DFT results

monoclinic hafnium(IV) oxide, Zr_Hf-C_O associate, charge -1, spin 1/2, on the O site with 4 Hf at a mean 2.20 Å, about C1 symmetry, nucleus: C with 3 Hf at 2.15 to 2.27 Å and 1 Zr at 2.18 Å, part of the defect and with the most spin | r2SCAN on HSE06 geometries (remark: this charge is never the stable one) | atomic spin population (Voronoi partitioning): 0.686 electrons